DFT results

* ordered Sr0.5Ca0.5SnO3 (P4/mmm): rigid-ion Morse (force field) second-order elastic constant C44 83.06 GPa
* SnSi5 (P3m1): GFN1-xTB (tight binding) second-order elastic constant C44 30.03 GPa
* ordered In0.25Ga0.75Te (P3m1): PET-OMat-S+D3(BJ) (machine-learned potential) second-order elastic constant C44 11.51 GPa, Poisson's ratio (Hill) 0.253
* ordered HgS0.125Se0.5Te0.375 (P3m1): PET-OMat-S (machine-learned potential) second-order elastic constant C44 11.33 GPa, Poisson's ratio (Hill) 0.347, polycrystalline P-wave velocity 2.738 km/s, S-wave velocity of the polycrystalline material 1.326 km/s, θD from the mean sound velocity 138.9 K
* Mg2SnCdSe4 (P4/mmm): MACE-MPA-0 (machine-learned potential) second-order elastic constant C44 21.62 GPa
* In5TlBi6 (P-4m2): PET-MAD-S 1.6 (machine-learned potential) second-order elastic constant C44 17.20 GPa
* Ge3S2Se (P-3m1): PET-MAD-S 1.6 (machine-learned potential) second-order elastic constant C44 55.77 GPa, Poisson's ratio (Hill) 0.239, polycrystalline P-wave velocity 4.675 km/s, S-wave velocity of the polycrystalline material 2.739 km/s, θD from the mean sound velocity 329.1 K
* SnSi5C3Ge3 (P3m1): PET-MAD-S 1.6 (machine-learned potential) second-order elastic constant C44 48.48 GPa